LiAg₄Cu intermetallic in Amm2
functional: DFT-LDA
remark: doubtful: it includes the strain energy of another functional's geometry
mixing enthalpy with respect to Amm2 Ag₅Cu and Amm2 Li₅Cu: -76.64 meV/atom

Li₃Ag₂Cu intermetallic in Amm2
functional: AM05
remark: doubtful: it includes the strain energy of another functional's geometry
mixing enthalpy with respect to Amm2 Ag₅Cu and Amm2 Li₅Cu: -125.7 meV/atom